CrB-type strontium monosilicide; r²SCAN; density of states at the Fermi energy 0.28 per eV per atom
cubic ZrCoCuIn [No. 216]; r²SCAN; density of states at the Fermi energy 0.38 per eV per atom
orthorhombic La2Ni3Zn [No. 69]; r²SCAN; density of states at the Fermi energy 0.95 per eV per atom
monoclinic Pd2InSi [No. 14]; r²SCAN; density of states at the Fermi energy 0.23 per eV per atom
tetragonal Ca2Ni3IrAs4 [No. 115]; r²SCAN; density of states at the Fermi energy 0.53 per eV per atom
tetragonal SrNb2Ir2 [No. 139]; r²SCAN; density of states at the Fermi energy 0.52 per eV per atom
cubic Sr3Pd20P6 [No. 225]; r²SCAN; density of states at the Fermi energy 0.35 per eV per atom
Ni12AlGe3 [P4/mmm]; r²SCAN; density of states at the Fermi energy 0.55 per eV per atom